r²SCAN gives NdSb (neodymium monoantimonide) (P4/mmm) (spin-paired calculation) a D$_{calc}$ of 7.61 g/cm^3 and a total density of states (TDOS) at E$_F$ of 0.28 per eV per atom.
r2SCAN+rVV10 gives Y$_6$In$_2$O (Fm-3m) (remark: the magnetic order is undecided) a total magnetic moment per atom of 0.00 μB per atom.
r²SCAN predicts that Ta$_3$Mo (Immm) has a transport spin polarisation P$_t$ (negative for minority spin) of 0.00 %, a minimum directional plasma frequency of 5.09 eV, a maximum directional plasma frequency ω$_p$,max of 7.66 eV, a ρλ product of 7.1 10⁻¹⁶ Ω m², a resistivity times electron mean free path along the axis where the product is smallest of 5.0 10⁻¹⁶ Ω m² and a highest ρλ among the transport axes of 10.9 10⁻¹⁶ Ω m².
r2SCAN+D4 gives ordered GeSe$_{0.75}$S$_{0.25}$ (P-1) a r2SCAN-BTE κ$_l$ ∥ a at 300 K of 4.68 W m-1 K-1, a component of the lattice thermal conductivity tensor along b at 300 K (DFT-r2SCAN, BTE) of 4.86 W m-1 K-1, a lattice thermal conductivity along the c axis at 300 K (BTE, r2SCAN) of 1.97 W m-1 K-1, a four-phonon scattering fraction for heat-carrying modes at 300 K from the Boltzmann transport equation with r2SCAN of 11.0 %, a thermal-conductivity-weighted median phonon mean free path at 300 K from r2SCAN BTE calculations of 34.0 nm and an isotopically pure average lattice thermal conductivity at 300 K (r2SCAN, BTE) of 4.03 W m-1 K-1.
r²SCAN gives Bi$_2$IrO$_6$ (P4$_2$/mnm) a max. atomic moment of 0.60 μ_B, a μ$_{0M}$ of 0.00 T, a magnitude of the spin polarization at the Fermi level of 0.00 % and an energy of the lowest non-ferromagnetic order relative to the ferromagnetic state of -20 meV per magnetic atom.
r²SCAN gives La2Pd2Al (C2/c) a B$_0$ of 80 GPa.
r²SCAN gives Zr$_5$Te$_6$ (P-3m1) a volume per atom of 26.2 Å^3/atom.
r2SCAN+rVV10 gives V$_3$Mn$_4$Al(211) surface (Im-3m) a surface energy γ of 2.63 J/m^2.
r²SCAN predicts that arsenopyrite-type RuAsS has a formation energy of -0.60 eV/atom.
r²SCAN gives Mn$_2$CoAl (F-43m) a light transmittance τ$_v$ of a layer of thickness 200 nm under daylight illumination of 0.00 %, a plasmonic quality factor −ε$_1$/ε$_2$ at 555 nm of 0.00, a spectral reflectance at 555 nm of 52 % and a reflectance difference between polarizations at 555 nm of 0 points.
rev-vdW-DF2 predicts that ZnMoO4 (P2/c) has a formation energy of -1.94 eV/atom. When ZnMoO4 (P-1) is measured, the formation enthalpy is -1139.7 kJ/mol.
Boltzmann equation in r2SCAN predicts that Pr$_3$O$_4$Br (Cmcm) has a coherence fraction κ$_C$/(κ$_P$ + κ$_C$) at 300 K from r2SCAN BTE calculations of 5.20 %, an anisotropy factor κ$_{lat}$(max)/κ$_{lat}$(min) at T = 300 K from the BTE with the r2SCAN meta-GGA of 2.03, a lattice thermal conductivity along the least conductive direction at 300 K (BTE, r2SCAN) of 2.76 W m-1 K-1, an average relative linewidth ⟨Γ/ω⟩ at 300 K from the r2SCAN phonon Boltzmann equation of 1.84 %, a r2SCAN BTE lattice thermal conductivity at 300 K, averaged over x, y and z of 4.31 W m-1 K-1 and an average lattice thermal conductivity at 300 K for a grain size of 50 nm (r2SCAN) of 3.1 W m-1 K-1.
r²SCAN gives Sc$_3$Zr$_2$N$_4$(103) surface (C2/m) a vacuum work function of 2.59 eV.
r²SCAN predicts that Ca$_3$MgH$_2$ (Cmcm) has a D$_{calc}$ of 1.68 g/cm^3, an energy relative to competing phases of 76 meV per atom, a cohesive energy per atom of 2.40 eV/atom and a total density of states (TDOS) at E$_F$ of 0.33 per eV per atom.
r²SCAN predicts that Cd$_3$BeSe$_4$ (P-43m) has a static k value of 9.8.
DD-r2SCANH with spin-orbit coupling predicts that ThGeO4 (I41/amd) has a calculated electronic band gap of 7.05 eV.